DFT results

We ran HSE06 (partly with r2SCAN force constants) + T-matrix and Boltzmann transport on a vacancy on Se's site in zinc-blende ZnSe [F-43m] (charge +2, no free-carrier scattering) (remark: the same calculation in r2SCAN missed its lab check on dopants that give free carriers; the defect's scattering is probably a little low; a lower structure may have been missed; this charge state may not be the stable one) and found that its defect concentration for a 10% reduction in lattice thermal conductivity at room temperature is 8.1e+18 per cm³ and its defect concentration for a 50% reduction in lattice thermal conductivity at room temperature is 1.1e+20 per cm³.
When Y on Zn's site in ZnInGaO4 [R3m] (ordered model, charge +1, no free-carrier scattering, averaged over directions) is calculated with r2SCAN + T-matrix and Boltzmann transport (remark: this method missed its lab check on dopants that give free carriers; the defect's scattering is probably a little low; the real, disordered material conducts heat much less well), the defect concentration for a 50% reduction in lattice thermal conductivity at room temperature is 8e+20 per cm³.